First-principles data

Within DFT-r2SCAN, an O atom (bonded to 3 Ga; 3.47 Å from the defect) at an O vacancy (charge +2; the missing O was bonded to 1 Ga and 2 Zn; nearest metals Zn at 1.7 Å, Ga at 2.6 Å, Zn at 3.1 Å, Zn at 3.2 Å and Ga at 3.3 Å) in amorphous Ga-Zn-O with Ga:Zn = 1:2 (remark: not checked against measurements; a learned potential made the glass; without the cell's charged background, about 0.2 eV higher per unit of positive charge; with the core hole its sign may differ) is found to have an initial-state O 1s binding-energy shift (relative to its element's mean in the defect-free film) of 0.69 eV and an initial-state O 1s binding-energy shift (relative to the same atom without the defect) of 0.54 eV.

An O atom (of a hydroxyl; neighbours Ga at 1.93 Å (which has 4 O), Ga at 1.95 Å (4 O); H at 0.973 Å; 0.97 Å from the defect) at an O vacancy with two H 3.4 and 5.8 Å away (charge +2; as one H on metal and a hydroxyl; the missing O was bonded to 2 Ga and 1 Zn; the metals nearest to the vacant site are Ga at 1.7 Å, Ga at 2.0 Å, Zn at 2.2 Å, Ga at 3.3 Å and Zn at 3.4 Å) in amorphous Ga-Zn-O with Ga:Zn = 2:1 was studied in DFT-r2SCAN (remark: not checked against measurements; a learned potential made the glass; includes a lasting rearrangement of the glass; without the cell's charged background, about 0.2 eV higher per unit of positive charge; with the core hole its sign may differ), where its initial-state O 1s binding-energy shift (relative to its element's mean in the defect-free film) equals 1.49 eV and its initial-state O 1s binding-energy shift (relative to the same atom without the defect) equals 1.19 eV.